Calculated properties

Calculations on Cr on the Ti site (Cr(Ti)) in rutile (TiO2) with r2SCAN with HSE06 band edges (remark: such peaks were too low in GaN; this method missed its lab check on levels) yield an emission peak if radiative (electron capture at charge 0) of 1.26 eV.
With r2SCAN with HSE06 band edges, we obtain for Si on the O site (Si(O)) in rhombohedral YOF (R-3m) (remark: an unsure finite-size correction; such peaks were too low in GaN) an emission peak if radiative (hole capture at charge +2) of 2.40 eV.
With r2SCAN with HSE06 band edges + a polaron self-interaction correction, we obtain for Al on the Hf site (Al(Hf)) in triclinic HfZrO4 (P-1) (alloy with an ordered atomic arrangement) (remark: a charge may not be stable; such peaks were too low in GaN; this method missed its lab check on levels) an emission peak if radiative (electron capture at charge 0) of 3.07 eV.
Calculations on Ru on the Ge site (Ru(Ge)) in α-GeTe (R3m) with r2SCAN+rVV10 with HSE06 band edges (remark: such peaks were too low in GaN; this method missed its lab check on levels) yield an emission peak if radiative (electron capture at charge -2) of 0.37 eV.
With r2SCAN+rVV10 with HSE06 band edges, we obtain for Y on the Mo site (Y(Mo)) in 2H-MoSe2 (P63/mmc) (remark: the carriers may be the host's own; such peaks were too low in GaN; this method missed its lab check on levels) an emission peak if radiative (electron capture at charge 0) of 1.03 eV.
Calculations on a Cu interstitial (Cu(i)) in rhombohedral BaTiO3 (R3m) with r2SCAN with HSE06 band edges (remark: a lower state may be missing; such peaks were too low in GaN) yield an emission peak if radiative (electron capture at charge +3) of 1.78 eV.
With r2SCAN with HSE06 band edges, we obtain for a Ti interstitial (Ti(i)) in α-Al2O3 (remark: a lower state may be missing; the guest may have taken a host atom's site; an unsure finite-size correction; such peaks were too low in GaN) an emission peak if radiative (electron capture at charge +4) of 3.69 eV.
Calculations on Al on the In site (Al(In)) in bixbyite In2O3 (Ia-3) (Wyckoff 8a site, 6-fold coordinated by O, mean neighbour distance 2.18 Å) with r2SCAN with HSE06 band edges + a polaron self-interaction correction (remark: a charge may not be stable; such peaks were too low in GaN) yield an emission peak if radiative (electron capture at charge +1) of 1.26 eV.